DFT results

We ran OFR2 on a BiSnAg(110) slab (space group I4mm, No. 107) (11.9 Å film) and found that its work function is 4.04 eV.
We ran r2SCAN on an AlCuCo(100) slab (space group P2₁/m, No. 11) (3.8 Å film) and found that its work function is 4.41 eV.
We ran MS-PBEl on a GaZnZr₄(101) slab (space group P4/mcc, No. 124) (8.2 Å film) and found that its work function is 3.43 eV.
When the (101) surface of CuAl5 (space group P4/mmm) (13.6 Å film) is calculated with HSE06, the work function is 4.01 eV.
When a Nb₂Si(101) slab (space group I4/mcm, No. 140) (9.8 Å film) is calculated with HSE06, the work function is 3.82 eV.
When a CuNiMo(11-20) slab (space group P-6m2, No. 187) (4.1 Å film) is calculated with HISS, the work function is 4.83 eV.
When a thin (110)-oriented layer of CuAgYLa (about 8 Å thick, with Au for the outermost Ag) is calculated with MS1, the work function is 2.96 eV.
We ran r2SCAN on a (101) film of CaCu4Zn4 (about 11 Å thick (on the ordered crystal's own axes), with Li for the outermost Cu) and found that its work function is 3.27 eV.
When the (100) surface of NbAs2 (space group C2/m) (8.1 Å film) is calculated with LDA, the work function is 4.89 eV.
We ran r²SCAN+rVV10 on an InAuNi₂Sb(11-20) slab (space group P3m1, No. 156) (4.2 Å film) and found that its work function is 4.64 eV.
We ran r2SCAN on an AlTi₂C(11-20) slab (space group R3m, No. 160) (9.1 Å film) and found that its work function is 2.99 eV.
We ran rev-vdW-DF2 on a free-standing 2D crystal of MnTiSe₄ (space group C2/m, No. 12) (1 layer) and found that its work function is 5.37 eV.
When a Mo₂W₂Ta₃(100) slab (space group P-1, No. 2) (8.1 Å film) is calculated with TM, the work function is 4.07 eV.
When the (100) surface of Ca3Ag2Zn (space group Cmmm) (10.2 Å film) is calculated with rev-vdW-DF2, the work function is 3.02 eV.
When a thin (11-20)-oriented layer of CuPdLa₂O₆ (about 8 Å thick, with Se for the outermost O) is calculated with r2SCAN (remark: doubtful: a missing or small moment may come from starting with too little spin, or none), the work function is 6.51 eV.
When the (010) surface of W3CrB4 (space group Imm2) (7.7 Å film) is calculated with r2SCAN (remark: doubtful), the work function is 4.67 eV.
We ran LDA on a (100) film of La3Pd (about 7 Å thick, with Y for the outermost La) and found that its work function is 3.23 eV.
We ran HSE06 on an InPdTi(10-10) slab (space group P6₃/mmc, No. 194) (4.0 Å film) and found that its work function is 4.44 eV.
When a Pd₂Pt₅Mg(100) slab (space group I4/mmm, No. 139) (5.8 Å film) is calculated with PBEsol, the work function is 5.22 eV.
When an YCaS₂(110) slab (space group P4/mmm, No. 123) (5.5 Å film) is calculated with r2SCAN (remark: doubtful), the work function is 2.04 eV.
We ran PBEsol on an Al₂B₃As₃Sb₂(010) slab (space group Imm2, No. 44) (5.6 Å film) (remark: doubtful: the cells may differ in a second way, such as a distortion that only some of them made, so their differences needn't come from the stated change) and found that its work function is 4.59 eV.
We ran BEEF-vdW on a sheet of Hf3Ta2Se10 (space group C2/m) (1 layer) and found that its work function is 5.40 eV.
When a thin (11-20)-oriented layer of IrLaAs₂ (about 10 Å thick (on the ordered crystal's own axes)) is calculated with HISS, the work function is 3.88 eV.
When a thin (11-20)-oriented layer of VTi₂WC₄ (about 8 Å thick, with Nb for the outermost Ti) is calculated with SOGGA, the work function is 4.16 eV.
When a PtS₂(001) slab (space group Fd-3m, No. 227) (5.0 Å film) is calculated with r2SCAN, the work function is 5.79 eV.
We ran r2SCAN on a Mg₃Ba₄(101) slab (space group I4/mmm, No. 139) (12.5 Å film) and found that its work function is 2.47 eV.
When the (11-20) surface of Co3PdNi2 (space group P-6m2) (6.3 Å film) is calculated with vdW-DF2, the work function is 4.98 eV.
We ran HSEsol on a Ni₃Pt₂Fe₃Mn₂(110) slab (space group P4mm, No. 99) (7.3 Å film) (remark: not the ground state) and found that its work function is 4.50 eV.
When an Au₄PtSc₅(101) slab (space group P4/mmm, No. 123) (6.6 Å film) is calculated with PBEsol, the work function is 3.57 eV.
We ran HSE12 on the (110) surface of Sc5Si2Te2 (space group Cmce) (12.9 Å film) and found that its work function is 3.87 eV.
When a thin (110)-oriented layer of WTa₃ (about 9 Å thick, with Mo for the outermost W) is calculated with r2SCAN, the work function is 4.77 eV.
When a Ti₄CO₅(100) slab (space group C2/m, No. 12) (18.3 Å film) is calculated with LDA, the work function is 3.80 eV.